crystal	system	theory	remark	length of the shortest adsorbate-to-surface C-Ta bond [angstrom]	length of the shortest adsorbate-to-surface N-Ta bond [angstrom]	length of the shortest adsorbate-to-surface H-Ta bond [angstrom]	largest change in Ta–N bond distance upon adsorption [angstrom]	largest change in C–H bond distance upon adsorption [angstrom]	largest change in C–N bond distance upon adsorption [angstrom]
Ta(NMe2)5 adsorbed on bare θ-TaN(0001), ending in Ta	coverage 1.12 per nm², intact	r²SCAN+rVV10	the surface is metastable, as it has a lower form; at best metastable, as a reacted form is lower in r2SCAN+rVV10	2.66	2.27	2.03	0.363	0.040	0.027